Calculated properties

Within rev-vdW-DF2, N(CH3)2 on the Si-terminated (111) surface of CoSi2 (remark: this method missed its lab check) is found to have a formation energy (gas-phase references: CH4, NH3, H2) of 0.95 eV.

A Hf atom (in C8H21HfN2O; bonded to 2 N and O, and to 2 O of the surface) of the adsorbed product of the step O-Hf(NEt2)3* + H2O → O-Hf(NEt2)2(OH)* + HNEt2 (earlier: Hf(NEt2)4 binds at O-H and loses NEt2 as HNEt2) on surface-hydroxylated m-HfO2(-111) (2.3 OH_t and 2.3 OH_br per nm²) (surface coverage 0.76 nm⁻²) was studied in HSE06 ΔSCF on r2SCAN+rVV10 geometries (remark: its lab check passed, but had no case like this; the product may have lower forms; less sure for a transition metal in a compound), where its XPS chemical shift of Hf 4f7/2 from the substrate component equals -0.42 eV.

Mo segregant at the Ti-terminated Rh(111)/TiN(111) coincidence interface (one solute per 1.00 nm² of interface, lattice-matched at 16:13 surface cells with a 13.9° twist, mismatch strain of -0.4% and -0.4% taken up by TiN) was studied in RPBE (remark: not checked against measurements; an idealized interface, with no sites tried inside the TiN), where its E_seg,min (from a bulk Rh substitutional site, negative if bound) equals 0.19 eV.

Within r2SCAN+rVV10, polar o-ZrO2 with 12.5% of the cations replaced by La and 3.12% of the O sites left vacant as compensation ((001) layer strained biaxially by +2%, random alloy modelled by a single Zr28La4O62 SQS, no domain walls, long axis as 1 and polarization direction as 3, fluorite taken as the nonpolar reference) (remark: not checked against measurements; the polar phase is strongly distorted) is found to have an elastic tensor component C44 of 60 GPa, an elastic tensor component C55 of 42 GPa and an elastic tensor component C66 of 60 GPa.

the reaction Sc(CH3CH(CH2)CH3)Cl2* + H* → ScCl2* + CH3CH(CH3)CH3* on Al/Sc-terminated Al3Sc(111) was studied in optB88-vdW//rev-vdW-DF2 (remark: this method puts whole depositions too far uphill), where its reaction energy relative to isolated adsorbed species, without coadsorbate interactions equals -0.01 eV.

Within RPBE//rev-vdW-DF2, CHCCHCC on the Al/Co-terminated (110) surface of CoAl (remark: the same calculation in rev-vdW-DF2 missed its lab check) is found to have a formation energy (reference species: CH4(g), H2(g)) of 7.58 eV.

The reaction SiH2Cl2(g) → SiH2Cl* + Cl* (dissociative adsorption) at the two atoms of one dimer (bare Si and bare Si) on otherwise H-terminated Si0.75Ge0.25(001)-(2×1), coherently strained to Si (−1.0% strain) (cell cross-section 2.36 nm² parallel to the surface) was studied in r2SCAN+rVV10 (remark: one random arrangement of the alloy), where its product-state bond length of the newly formed Si–Si bond equals 2.33 angstrom and its Cl-Si bond length of the newly formed bond in the product equals 2.08 angstrom.

Within scalar-relativistic PBE0, an isolated neutral Ba–Pb atom pair (lowest potential curve found, separated-atom asymptote set to zero) (remark: not checked against measurements; lacks spin-orbit coupling, which matters here) is found to have a two-body interaction energy at 2 Å separation of 8.633 eV, a two-body interaction energy at 2.2 Å separation of 3.531 eV, a two-body interaction energy at 2.4 Å separation of 1.095 eV, a two-body interaction energy at 2.6 Å separation of -0.142 eV and a two-body interaction energy at 2.8 Å separation of -0.874 eV.